Hf0.5Zr0.5O2:Tm (Pca2₁, 12.5% cation-site substitution, 3.12% of O sites vacant for charge balance), stress-free, one quasi-random Hf14Zr14Tm4O62 cell, single domain, axis 1 the long one and 3 along the polarization as counted from fluorite; r2SCAN+rVV10; clamped-ion elastic constant C33: 426 GPa